DFT results

CH<sub>3</sub>CH(CH<sub>3</sub>)CH<sub>3</sub> adsorbed on the Al/Ru termination of RuAl(110)
functional: r2SCAN+rVV10//rev-vdW-DF2
remark: the same calculation in rev-vdW-DF2 missed its lab check; the slab's lower magnetic state isn't used
adsorption energy (negative if bound): -0.65 eV
formation energy (against CH4(g) and H2(g)): 1.50 eV

chd adsorbed on Mo(110) precovered with 2.7 CH2CHCH2 per nm², 1.12 nm² cell, chd: 1,3-cyclohexadiene
functional: rev-vdW-DF2
remark: this method missed its lab check on clean surfaces
adsorption energy (negative if bound): -1.79 eV
change in adsorption energy from the clean surface (positive if weaker): 0.88 eV

GaMe3 adsorbed on GaN(10-10), with one NH2 on each top Ga and one H on each top N, associative (non-dissociative) adsorption at 1.01 nm⁻²
functional: r2SCAN+rVV10
remark: not checked against measurements
adsorption energy (negative if bound): -1.18 eV

SiH3(NMe2) adsorbed on fluorinated bixbyite In2O3(111), with 10.1 F per nm², associative (non-dissociative) adsorption at 0.56 nm⁻²
functional: rev-vdW-DF2//r2SCAN+rVV10
remark: not checked against measurements; one of several forms of this termination
adsorption energy (negative if bound): -1.12 eV

CH3CH(CH3)OH adsorbed on Ir(111) precovered with 2.9 PF3 per nm², 1.03 nm² cell
functional: r2SCAN+rVV10//rev-vdW-DF2
remark: the same calculation in rev-vdW-DF2 missed its lab check on clean surfaces
adsorption energy (negative if bound): -1.12 eV
change in adsorption energy from the clean surface (positive if weaker): -0.03 eV

TaF<sub>4</sub> adsorbed on the Si-terminated TaSi<sub>2</sub>(10-12) surface precovered with 15.7 Si atoms/nm², 1.53 nm² surface supercell
functional: RPBE//rev-vdW-DF2
remark: the same calculation in rev-vdW-DF2 missed its lab check on clean surfaces; the surface itself rearranges; the layer rearranges into a lower form than its reference; the layer is metastable
adsorption energy (negative if bound): -1.18 eV

TaCl<sub>5</sub> on aminated m-HfO<sub>2</sub>(001) (3.8 bridging NH<sub>2</sub> and 3.8 bridging OH per nm²), associative (non-dissociative) adsorption at 0.95 nm⁻²
functional: RPBE-D3//r2SCAN+rVV10
remark: not checked against measurements; partly dissociated, with a bond stretched by over 18%; the surface is metastable, as it has a lower form
adsorption energy (negative if bound): -1.39 eV

GeH4 adsorbed on bare hexagonal La2O3(0001), coverage 0.83 per nm², intact
functional: rev-vdW-DF2//r2SCAN+rVV10
remark: not checked against measurements
adsorption energy (negative if bound): -0.24 eV